Ru impurity at the bcc Mo Σ9 (114)[11̄0] symmetric tilt GB, taking the place of molybdenum atoms, 2.37 solute atoms per square nanometre
functional: r²SCAN + Landauer transport
remark: this method missed its lab check on pure metals' clean boundaries; may not be converged
ΔRA relative to the clean boundary: 0.020 fΩ m²
resistance-area product: 0.911 fΩ m²
average electron reflection coefficient: 52.8 %
areal Landauer conductance: 0.5798 ×10¹⁵ S/m²

Cl-doped Σ5 (210)[001] symmetric tilt grain boundary in fcc Cu, taking the place of copper atoms, 3.5 solute atoms per square nanometre
functional: PBEsol + Landauer transport
remark: the same calculation in r2SCAN missed its lab check on pure metals' clean boundaries; the solute changed the boundary's structure; may not be converged
ΔRA relative to the clean boundary: 0.596 fΩ m²
resistance-area product: 0.735 fΩ m²
average electron reflection coefficient: 46.1 %
areal Landauer conductance: 0.6263 ×10¹⁵ S/m²

Mn-decorated (101̄1)[12̄10] symmetric tilt grain boundary in hcp Ru, taking the place of ruthenium atoms, 7.6 solute atoms per square nanometre
functional: LDA + Landauer transport
remark: the same calculation in r2SCAN missed its lab check on pure metals' clean boundaries; the functionals differ widely on the added resistance; what a magnetic solute adds depends strongly on the functional; the functionals differ on the solute's moment; may not be converged; its magnetic state is unsure
ΔRA relative to the clean boundary: 0.033 fΩ m²
resistance-area product: 0.315 fΩ m²
average electron reflection coefficient: 33.8 %
areal Landauer conductance: 1.073 ×10¹⁵ S/m²